Simulation summary

Crystal, Symmetry, Method, Remark, Highest phonon wavenumber at q = 0 (without LO–TO splitting) [1/cm]
Bi2 Br1 Eu1 O4, P4/mmm, DFT (r2SCAN), without LO-TO splitting, 523
Mo3 S6 Se2 W1, P-6m2, r2SCAN+rVV10, without LO-TO splitting, 467
cubic RbClO4, -, DFT (r2SCAN), has imaginary modes; without LO-TO splitting, 1104
Ga1 La1 Pt1, Pnma, DFT (r2SCAN), without LO-TO splitting, 183